Calculated properties

- 3C-silicon carbide (space group No. 216), point defect Co_C, defect charge +1, off-center Co resembling an interstitial next to a vacancy, scattering by free carriers excluded, 1e20 defects per cm³: r2SCAN + T-matrix and Boltzmann transport (remark: this method missed its lab check on dopants that give free carriers; the defect's scattering is probably a little low; may not be converged in the phonon mesh) reduction of the lattice thermal conductivity at 300 K 67 %, added thermal resistivity at 300 K 4.0 m K/kW